{"compound": "GaGeSb", "space_group": "P-3m1", "system": "(10-10) surface, ending in half a plane of Ga over GeSb", "method": "r2SCAN+rVV10", "isotropic surface stress f (tensile positive) [N/m]": 1.6}
{"compound": "Ti7NbN8", "space_group": "Fm-3m, #225", "system": "dilute-limit Sb incorporation", "method": "r²SCAN", "remark": "it replaces Nb", "enthalpy of solution at saturation [eV]": 4.82, "solute-induced volume change [Å³ per solute atom]": 4.8}
{"compound": "CoNiSi4", "space_group": "P4/mmm, #123", "system": "dilute-limit Ga incorporation", "method": "r²SCAN", "remark": "it replaces Si; with a chemical potential of -0.32 eV for the replaced atom", "solution enthalpy referenced to the pure solute element [eV]": 0.05}
{"compound": "ZnGa2GeN4", "space_group": "I-42m, #121", "system": "N vacancy", "method": "HSE06", "remark": "further charges may be stable", "trap level Et − Ev (+/3+) [eV]": 0.26, "trap depth Ec − Et (+/3+) [eV]": 2.73, "trap level Et − Ev (0/+) [eV]": 2.73, "trap depth Ec − Et (0/+) [eV]": 0.26}
{"compound": "corundum (Al2O3)", "system": "Mg dopant on an Al site", "method": "r2SCAN with HSE06 band edges", "remark": "further charges may be stable", "zero-phonon energy for electron capture at a centre of charge 0 [eV]": 6.49, "relaxation energy E_rel (electron capture, initial charge 0) [eV]": 1.40, "average phonon energy for electron capture in charge state 0 [meV]": 76, "Huang–Rhys factor S (lower bound, electron capture, q = 0)": 18.4, "classical barrier for nonradiative electron capture in the 0 charge state [eV]": 4.62, "luminescence band maximum for radiative capture of an electron by the defect with charge 0 [eV]": 5.09}
{"compound": "ErMoO4F", "space_group": "P2_1/c, #14", "system": "Er vacancy", "method": "r2SCAN with HSE06 band edges", "full width at half maximum of the emission band at room temperature for electron capture at charge -2 [eV]": 0.79}
{"compound": "Ba2LaTaO6", "space_group": "P2_1/c, #14", "system": "H in an interstitial position, optimal growth conditions for forming the defect", "method": "r2SCAN with HSE06 band edges", "formation energy in the +1 charge state with the Fermi level at the valence band maximum [eV]": -1.81, "formation energy in the -1 charge state with the Fermi level at the valence band maximum [eV]": 5.84}
{"compound": "alpha-quartz SiO2", "space_group": "P3_221, #154", "system": "Mg dopant on a Si site neighboring a N dopant on an O site", "method": "HSE06", "remark": "Mg_Si–N_O can rearrange into a lower defect", "trap level Et − Ev (+/2+) [eV]": 1.97, "trap depth Ec − Et (+/2+) [eV]": 5.82, "trap level Et − Ev (0/+) [eV]": 2.36, "trap depth Ec − Et (0/+) [eV]": 5.42, "trap level Et − Ev (-/0) [eV]": 3.50, "trap depth Ec − Et (-/0) [eV]": 4.29}